First-principles data

Crystal & Symmetry & System & Theory & Remark & Result \\
\hline
InGaZnO4 & P2/m & Al on Zn's site next to Li on Zn's site, with its cations ordered, in its lowest form at each charge & DD-r2SCAN & not checked against measurements & transition level ε(+/0) measured from the VBM 0.85 eV; linear pressure coefficient of ε(+1/0) − E_VBM -26 meV/GPa; pressure coefficient of the (+1/0) transition level relative to the conduction band, as depth below the CBM 49 meV/GPa \\
double tellurium vacancy on adjacent sites of one atomic plane in suspended monolayer 2H-MoTe2 & - & - & HSE06 & a charge is only barely stable; such values missed their lab check & transition level ε(+/0) measured from the VBM 0.04 eV; transition level ε(+/0) measured down from the CBM 1.53 eV; Fermi-level position of the +1/0 charge-state transition, with the vacuum level as zero -5.18 eV \\
O-site N dopant in amorphous InGaZnO (In/Ga/Zn = 5/1/3) & - & at the oxygen site bound to zinc at 1.90 and 2.10 Å and to indium at 2.11 and 2.15 Å prior to defect formation & r2SCAN & a learned potential made the glass; not checked against measurements, and a related check on crystals missed; one site in one model & transition level ε(+/-) measured from the VBM 0.61 eV \\
α-quartz GeO2 & P3121 & Al-for-Ge substitution & r2SCAN with HSE06 band edges + a polaron self-interaction correction & the host's gap may be too narrow; the carriers probably lie mostly on the host's atoms; this method missed its lab check & transition level ε(0/-) measured from the VBM 2.25 eV; transition level ε(0/-) measured down from the CBM 3.23 eV \\
S on Mo's site in free-standing monolayer MoSSe (Janus 2H) & - & - & HSE06 & an unsure charge correction; such values missed their lab check & transition level ε(-/2-) measured from the VBM 2.53 eV; transition level ε(-/2-) measured down from the CBM -0.43 eV; Fermi-level position of the -1/-2 charge-state transition, with the vacuum level as zero -3.53 eV \\
m-ZrO2 & - & Se-for-O substitution, substitutional on Wyckoff letter e (multiplicity 4), CN(Zr) = 3, CN(O) = 1, overall mean neighbour distance 2.21 Å & r2SCAN with HSE06 band edges & the host's gap may be too narrow; the carriers probably lie mostly on the host's atoms & transition level ε(2+/0) measured from the VBM 2.26 eV; transition level ε(2+/0) measured down from the CBM 2.94 eV \\
molybdenum interstitial in amorphous Nb2O5 & - & ground-state site in each structural model, averaged over models & r2SCAN & not checked against measurements; a learned potential made the glass & transition level ε(6+/5+) measured from the VBM 1.88 eV; transition level ε(5+/+) measured from the VBM 2.61 eV; transition level ε(+/0) measured from the VBM 2.91 eV \\
ordered Hf0.5Zr0.5O2 & Pc & W-for-Hf substitution, chemically ordered alloy, most stable configuration at every charge state & HSE06 & not checked against measurements & transition level ε(2+/+) measured from the VBM 3.07 eV; linear pressure coefficient of ε(+2/+1) − E_VBM -5 meV/GPa; pressure coefficient of the (+2/+1) transition level relative to the conduction band, as depth below the CBM 16 meV/GPa \\